compound	symmetry	functional	result
C$_{18}$H$_{38}$Cl$_{4}$CrO$_{4}$Zn$_{2}$	P$\bar{1}$	r2SCAN+rVV10 shifted to the HSE06 gap	refractive index at 589 nm (at 39° from a) 1.58; refractive index at 589 nm (at 47° from c) 1.60; refractive index at 589 nm (at 46° from c) 1.62
PdTi$_{2}$S$_{6}$	P$\bar{1}$	r2SCAN+rVV10 shifted to the HSE06 gap	refractive index at 589 nm (nearly perpendicular to the bc plane) 2.37; refractive index at 589 nm (at 31° from b) 3.17; refractive index at 589 nm (at 20° from c) 4.28
Tl$_{2}$MnZr$_{2}$S$_{6}$	C2/m	r2SCAN+rVV10 shifted to the HSE06 gap	refractive index at 589 nm (along c) 3.32; refractive index at 589 nm (at 21° from a) 3.44; refractive index at 589 nm (at 14° from b) 3.56
K3TiCl6	P21/c	r2SCAN+U+rVV10 shifted to the HSE06 gap	refractive index at 589 nm (at 37° from c) 1.72; refractive index at 589 nm (along b) 1.72; refractive index at 589 nm (at 19° from a) 1.75